Simulation summary

tetragonal B2 V1 W2 in #127 was studied in DFT-PBEsol, where its density of states within about 0.2 eV of the Fermi energy equals 0.482 states/eV per atom, its G<sub>H</sub> equals 222.6 GPa, its isotropic Young's modulus in the Voigt–Reuss–Hill (VRH) scheme equals 546.6 GPa, its elastic stiffness c11 equals 628.9 GPa, its elastic stiffness c12 equals 161.8 GPa and its elastic stiffness c13 equals 208.9 GPa.
Within DFT (r2SCAN), antiperovskite Mg<sub>3</sub>NSb (+1.6% equibiaxial strain in (001), other strain components zero) is found to have a mean nearest-neighbor separation of 2.368 angstrom, a smallest first-neighbour distance of antimony of 3.093 angstrom and a distance from antimony to the furthest atom in its first coordination sphere of 3.118 angstrom.